Computed values

Within HISS, Fe(B) in boron nitride (#216) (M_tot = 5 μ_B at q = 0, M_tot = 4 μ_B at q = -1) (remark: this method missed its lab check) is found to have a (0/−1) level relative to the valence band maximum of 3.45 eV and a (0/−1) level's depth below the conduction band minimum of 3.20 eV.

Within DD-r2SCAN, the Au(Si)-S(Si) complex in silicon (M_tot = 1 μ_B at q = 0, M_tot = 0 μ_B at q = -1) is found to have a (0/−1) level relative to the valence band maximum of 0.98 eV and a (0/−1) level's depth below the conduction band minimum of 0.17 eV.

The S(P)-H(i) complex in indium(III) phosphide (most favourable atomic arrangement for each defect charge) was studied in r2SCAN (remark: the pair may not be bound), where its (+2/0) level relative to the valence band maximum equals 0.57 eV, its linear pressure coefficient of ε(+2/0) − E_VBM equals -39 meV/GPa and its pressure coefficient of the depth of the (+2/0) charge transition level below the conduction band edge equals 125 meV/GPa.

Within HSE06 + a hydrogenic model with r2SCAN's band mass, In(Mg) in ordered Mg0.25Zn0.75Se (#215) (ordered phase of the alloy) (remark: the host's gap may be too narrow; this method missed its lab check) is found to have a (+1/0) level relative to the valence band maximum of 2.61 eV and a (+1/0) level's depth below the conduction band minimum of 0.03 eV.

C(i) in ordered AlSb0.5As0.5 (#115) (ordered phase of the alloy) was studied in HSE06 (remark: a lower state may be missing; spin-orbit coupling matters here, and is left out; this method missed its lab check), where its (+1/0) level relative to the valence band maximum equals 0.16 eV, its (+1/0) level's depth below the conduction band minimum equals 1.18 eV, its (0/−1) level relative to the valence band maximum equals 0.95 eV and its (0/−1) level's depth below the conduction band minimum equals 0.39 eV.

The V(As)-H(i) complex in gallium(III) arsenide (M_tot = 1 μ_B at q = -1, M_tot = 0 μ_B at q = -2) was studied in HISS (remark: one charge is never the lowest (negative U); the same atoms are lower as another defect; this method missed its lab check), where its (−1/−2) level relative to the valence band maximum equals 1.23 eV and its (−1/−2) level's depth below the conduction band minimum equals 0.49 eV.

Within DD-r2SCAN, Fe(Al) in aluminum nitride (M_tot = 4 μ_B at q = +1, M_tot = 5 μ_B at q = 0) is found to have a (+1/0) level relative to the valence band maximum of 0.70 eV and a (+1/0) level's depth below the conduction band minimum of 5.95 eV.

The B(Ge)-V(Ge) complex in germanium (M_tot = 0 μ_B at q = -1, M_tot = 1 μ_B at q = -2) was studied in DD-r2SCAN (remark: the spin is unsure; the pair isn't bound at some charges; depends on the cell's size), where its (−1/−2) level relative to the valence band maximum equals 0.37 eV and its (−1/−2) level's depth below the conduction band minimum equals 0.34 eV.